| formula | system | theory | remark | overall barrier (largest rise from any state to a later one, desorption included) [eV] |
|---|---|---|---|---|
| Ge(110), with one H on each top Ge atom | etch step (*Ge)(*GeH)2Ge• + FNO(g) → (*Ge)(*GeH)2GeF + NO(g) (the dangling bond taking F from FNO), 1.36 nm² cell | HSE06-D3(BJ)//r2SCAN+rVV10 with a ωB97M-V cluster correction | r2SCAN+rVV10 missed its lab check on barriers; a lower path may exist; no saddle was found; semilocal DFT tends to lower or remove radicals' barriers | 0.12 |
| hydroxylated (101) surface of α-cristobalite SiO<sub>2</sub>, 4.9 OH nm⁻², all single silanols | reaction O-Mn(iPr-amd)* + HCOOH → O-Mn(O2CH)* + HiPr-amd (co-reactant's ligand exchange; following O-H* + Mn(iPr-amd)2 → O-Mn(iPr-amd)* + HiPr-amd; the grafted Mn is bonded to one O and one OH of the surface; iPr-amd = N,N'-diisopropylacetamidinato), slab model with a 1.63 nm² lateral cell | RPBE//r2SCAN+rVV10 | r2SCAN+rVV10 missed its lab check on barriers; no saddle was found; the barrier from the intact adsorbed state is unknown | 0.31 |